First-principles data

| crystal | symmetry | system | theory | remark | result |
|---|---|---|---|---|---|
| PdNi5(11-20) | P-6m2 | 6.3 Å thick layer | HISS | - | magnetic moment 0.79 μB per atom |
| UReB3 | P63/mmc | - | rMS-RPBEl | - | density of states within about 0.4 eV of the Fermi level 0.747 states/eV per atom |
| Ba2Pt3AuGa4 | P-4m2 | substitutional Ir impurity at the Pt site (Ir_Pt) (4-fold site), 1/12 substitution | r²SCAN+SOC | - | density of states within about 0.4 eV of the Fermi level 0.522 states/eV per atom |
| Hf2VN3(10-10) | P-3m1 | 10.8 Å thick layer | DFT-r2SCAN | doubtful | surface energy 2.47 J/m² |
| LaYRhCu | - | (110)-oriented film, around 10 angstroms thick, outermost lanthanum swapped out for scandium | PBEsol+U | - | computed band gap 0.00 eV |
| Cs3YF6 | P-1 | neutral Kr interstitial, 30-atom cell, from the pure elements | DFT-r2SCAN | - | formation energy 1.21 eV |
| MoPt2Ge3 | Pmc21 | - | SOGGA | doubtful: it includes the strain energy of another functional's geometry | formation energy -0.46 eV per atom |
| Ca3Pt2Rh2Ge4 | C2/m | In substituting for Ge (3-fold site), 1 in 12 | AM05 | doubtful: it includes the strain energy of another functional's geometry | substitution energy 0.74 eV |